DFT results

## C (space group Fd-3m), S on C's site next to a vacancy of C, charge -1, spin 1/2, about D3d symmetry, nucleus: C with 3 C at 1.52 to 1.55 Å and 1 S at 1.97 Å, 1.97 Å from the atom with the most spin, mean of 6 alike
HSE06 hybrid DFT results
principal ¹³C hyperfine coupling constant of smallest magnitude: 40.6 MHz
intermediate-magnitude principal value of the ¹³C hyperfine tensor: 41.4 MHz
¹³C hyperfine principal value Azz (largest in magnitude): 68.0 MHz
core polarisation term of the ¹³C isotropic HFCC: -9.64 MHz

## 3C-SiC (space group F-43m), boron at the silicon position neighboring boron at the carbon position, 3C polytype, charge +1, spin 1/2, about Cs symmetry, nucleus: C with 4 Si at 1.88 to 1.89 Å, 6.16 Å from the atom with the most spin, mean of 2 alike
HSE06 hybrid DFT results
remark: probably depends on the cell's size
principal ¹³C hyperfine coupling constant of smallest magnitude: 0.25 MHz
intermediate-magnitude principal value of the ¹³C hyperfine tensor: 0.27 MHz
¹³C hyperfine principal value Azz (largest in magnitude): 7.49 MHz
core polarisation term of the ¹³C isotropic HFCC: -2.69 MHz